Computed values

With DFT (PBEsol), we obtain for TaMnFe in Amm2 (-3% uniaxial strain along [100], other dimensions held) a mean distance to the nearest neighbour of 2.428 Å, a shortest distance from Mn to its first shell of neighbours of 2.264 Å and a longest distance from Mn to its first shell of neighbours of 2.435 Å.
Calculations on ordered Sn0.5Ge0.5Se0.25Te0.75 in Pm (under biaxial strain of +1% in the (001) plane, other dimensions fixed) with r²SCAN+rVV10 yield a mean distance to the nearest neighbour of 2.729 Å, a shortest distance from Se to its first shell of neighbours of 2.513 Å and a longest distance from Se to its first shell of neighbours of 2.802 Å.
With DFT (PBEsol), we obtain for Cs2FCl in P4/mbm (using the Cs2FBr cell parameters) a mean distance to the nearest neighbour of 3.058 Å and a mean distance from the Cl site to its 14 nearest neighbours of 3.828 Å.
With DFT (PBE), we obtain for a sheet of SnO (+2.25% uniaxial strain in its plane, at right angles to a shortest lattice vector, other dimensions held) a mean distance to the nearest neighbour of 2.261 Å, a height between the outermost atoms of 2.330 Å, a shortest distance from O to its first shell of neighbours of 2.261 Å and a longest distance from O to its first shell of neighbours of 2.276 Å.
With DFT (PBEsol), we obtain for a nanosheet of ordered GaTe0.25Se0.625S0.125 a mean distance to the nearest neighbour of 2.459 Å, a height between the outermost atoms of 5.103 Å, a lattice constant a of 3.817 Å, a lattice constant b of 13.17 Å and a mean distance from the Ga site to its 4 nearest neighbours of 2.488 Å.
Calculations on Sc2CS in R3m (on the lattice of In2CS) with DFT (PBEsol) yield a mean distance to the nearest neighbour of 2.230 Å and a mean distance from the Sc site to its first shell of neighbours of 2.224 Å.
With DFT (PBEsol), we obtain for NiAl2 in Fm-3m (on the lattice of AuAl2) a mean distance to the nearest neighbour of 2.598 Å and a mean distance from the Ni site to its 8 nearest neighbours of 2.598 Å.
Calculations on lithium hafnium tungsten oxide (Li2HfWO6) in R3 (using the Li2TiWO6 cell parameters) with DFT (PBE) yield a mean distance to the nearest neighbour of 1.923 Å and a mean distance from the Hf site to its 3 nearest neighbours of 1.996 Å.